First-principles data

Compound  Space group  Theory  E_form [eV/atom]
CaNiBN  P4/nmm  DFT (LDA)  -1.06
LaScNi2Sn2  P-3m1  DFT-r2SCAN  -0.70
CoNiGe4  R-3m  DFT-HSE06  -0.08
Al3GaTe4  Pm-3m  DFT (LDA)  -0.27
Ti3TaNi2  Fmm2  DFT-PBEsol  -0.29
strontium digallide  I41/amd  DFT-PBEsol  -0.49
AgPt2Hf  I4/mmm  AM05  -0.79
BaSrAu4O4  I-4m2  DFT-PBEsol  -1.13
Lu4O  Pm-3m  DFT-r2SCAN  -1.13
Hf3Sr3Sb2P4  P-1  DFT-HSE06  -1.15
InIrTiBa  F-43m  DFT-r2SCAN  0.20
zirconium digermanide  Fddd  DFT-HSE06  -0.59